Computed values

DD-PBE0 on HSE06 geometries run on quartz (silica) (space group P3₂21, no. 154), Ag_Si, charge +1, spin 1, about C1 symmetry, nucleus: O with 2 Si at 1.60 to 1.62 Å, 2.54 Å from the atom with the most spin (remark: a lower, rearranged state exists; may be spin-contaminated) finished: ¹⁷O A_iso = -2.15 MHz, ¹⁷O dipolar hyperfine coupling T (A∥ = a_iso + 2T) = -4.86 MHz, eQV_zz/h at the ¹⁷O nucleus = -5.38 MHz, spin-up minus spin-down electron count in the atom's Voronoi cell = 0.048 electrons
PBEsol on HSE06 geometries run on sapphire (alumina), Mn_Al, charge 0, spin 2, about C1 symmetry, nucleus: O with 3 Al at 1.83 to 1.95 Å and 1 Mn at 1.97 Å, 1.97 Å from the atom with the most spin finished: ¹⁷O A_iso = -10.3 MHz, ¹⁷O dipolar hyperfine coupling T (A∥ = a_iso + 2T) = -1.34 MHz, eQV_zz/h at the ¹⁷O nucleus = 2.08 MHz, spin-up minus spin-down electron count in the atom's Voronoi cell = 0.093 electrons
HSE06 hybrid DFT run on HfZrO₄ (HZO) (space group Pc, no. 7), Hᵢ–La_Hf center, polar orthorhombic phase, Hf and Zr in alternate (001) planes, charge +1, spin 1/2, about C1 symmetry, nucleus: O with 1 O at 2.07 Å, 2 Hf at 2.20 to 2.25 Å and 2 Zr at 2.20 to 2.35 Å, 2.07 Å from the atom with the most spin (remark: a lower, rearranged state exists) finished: ¹⁷O A_iso = -72.0 MHz, ¹⁷O dipolar hyperfine coupling T (A∥ = a_iso + 2T) = -66.7 MHz, eQV_zz/h at the ¹⁷O nucleus = -6.44 MHz, η = 0.24, spin-up minus spin-down electron count in the atom's Voronoi cell = 0.407 electrons, site-projected net spin of s character (PAW sphere) = 0.011 electrons
DD-PBE0 on HSE06 geometries run on HfO2 (space group Pca21), Ti on Hf's site next to a vacancy of O, charge -1, spin 1/2, on the O site with 4 Hf at a mean 2.18 Å, about C1 symmetry, nucleus: O with 3 Hf at 2.09 to 2.25 Å and 1 Ti at 2.13 Å, 2.13 Å from the atom with the most spin (remark: the electron may be partly the host's own) finished: ¹⁷O A_iso = 1.35 MHz, ¹⁷O dipolar hyperfine coupling T (A∥ = a_iso + 2T) = -2.54 MHz, eQV_zz/h at the ¹⁷O nucleus = -1.22 MHz, spin-up minus spin-down electron count in the atom's Voronoi cell = 0.027 electrons
PBEsol on HSE06 geometries run on monoclinic zirconia, Tc_Zr, charge -1, spin 1, about C1 symmetry, nucleus: O with 3 Zr at 2.09 to 2.16 Å, 2.71 Å from the atom with the most spin finished: ¹⁷O A_iso = -13.5 MHz, ¹⁷O dipolar hyperfine coupling T (A∥ = a_iso + 2T) = -2.91 MHz, eQV_zz/h at the ¹⁷O nucleus = 1.13 MHz, spin-up minus spin-down electron count in the atom's Voronoi cell = 0.048 electrons